Calculated properties

| formula | symmetry | method | result | expt. |
|---|---|---|---|---|
| SiC | P3m1 | rSCAN | average DOS within approximately ±0.2 eV of the Fermi level 0.233 states/eV per atom | - |
| Li | Im-3m | RPBE | average DOS within approximately ±0.2 eV of the Fermi level 0.477 states/eV per atom; average Fermi velocity 8.486 10⁵ m/s; c11 12.34 GPa; c12 12.09 GPa; c44 12.28 GPa | C11 = 13.5 GPa (bcc, 298 K), C12 = 11.3 GPa (single crystal, 298 K), C44 = 8.78 GPa (bcc, single crystal, 298 K) |
| PtSnS | P2₁3 | HSE06@PBE | calculated minimum direct band gap 1.295 eV | - |
| In₄S₃Se₃ | R32 | r²SCAN | c33 108.2 GPa; c44 17.75 GPa; polycrystalline Poisson's ratio ν (Hill average) 0.361; polycrystalline longitudinal elastic wave velocity vl 4.363 km/s; S-wave velocity of the polycrystalline material 2.036 km/s; θD from elastic constants 236.5 K | - |